When a neutral N vacancy (next to 2 Mg and 3 Sn) in MgSnN2 (P-6m2) (32-atom cell, from the pure elements) is calculated with DFT (PBE), the formation energy is 0.69 eV.

We ran hybrid DFT (HSE06) on an ultrathin sheet of P-AuBr (1 layer) and found that its electron affinity is 3.10 eV.